Computed values

Formula  Symmetry  Case  Theory  Result
tetragonal Ti5Mo4Fe  P4/mmm, #123  -  SevenNet-l3i5 (machine-learned potential)  lowest Γ-point phonon frequency excluding acoustic modes (imaginary reported as negative) 56.97 cm⁻¹
monoclinic Co2Pd2Ni3  Cm, #8  -  MACE-MPA-0 (machine-learned potential)  lowest Γ-point phonon frequency excluding acoustic modes (imaginary reported as negative) 112.2 cm⁻¹
VScO3  P63/mmc  -  MACE-MPA-0 (machine-learned potential)  lowest Γ-point phonon frequency excluding acoustic modes (imaginary reported as negative) 79.01 cm⁻¹
cubic HfMnRhFe  F-43m, #216  -  PET-OMat-S (machine-learned potential)  lowest Γ-point phonon frequency excluding acoustic modes (imaginary reported as negative) 166.4 cm⁻¹
tetragonal Ni5PbAs  P4/mmm, #123  -  PET-OMat-S (machine-learned potential)  lowest Γ-point phonon frequency excluding acoustic modes (imaginary reported as negative) 88.81 cm⁻¹
La2Pd  Pnma  -  PET-OMat-S (machine-learned potential)  lowest Γ-point phonon frequency excluding acoustic modes (imaginary reported as negative) 23.01 cm⁻¹
NbPtSe2Te2  P-3m1  -  rVV10  lowest Γ-point phonon frequency excluding acoustic modes (imaginary reported as negative) 26.87 cm⁻¹
tetragonal ordered Ba0.25Sr0.25Ca0.5S2  P422, #89  -  SevenNet-l3i5 (machine-learned potential)  lowest Γ-point phonon frequency excluding acoustic modes (imaginary reported as negative) 74.77 cm⁻¹
Ca2Ir2Al7Cd  P2/m  -  GGA-PBEsol  lowest Γ-point phonon frequency excluding acoustic modes (imaginary reported as negative) 59.21 cm⁻¹
cubic Li2ZnTi3O8  P2_13, #198  +0.8% biaxial strain in the (001) plane  r²SCAN  lowest Γ-point phonon frequency excluding acoustic modes (imaginary reported as negative) 92.60 cm⁻¹; mean high-frequency relative permittivity 4.583; directionally averaged long-wavelength refractive index 2.141
rhombohedral HgInPS  R3m, #160  -  GGA-PBEsol  lowest Γ-point phonon frequency excluding acoustic modes (imaginary reported as negative) 32.20 cm⁻¹
Ag3NbS2Se2  Cmm2  -  PET-OMat-S (machine-learned potential)  lowest Γ-point phonon frequency excluding acoustic modes (imaginary reported as negative) 44.23 cm⁻¹